| Formula | Case | Method | Remark | Energy relative to the polar phase [meV per 10-atom cell] |
|---|---|---|---|---|
| 1L CuInP2Se6 (CuInP2S6 prototype) | at +2% biaxial strain, in a form with the mobile ion in the middle plane, moved towards the phosphorus, on the polar form's lattice | r²SCAN+rVV10 | not checked against measurements | 151.14 |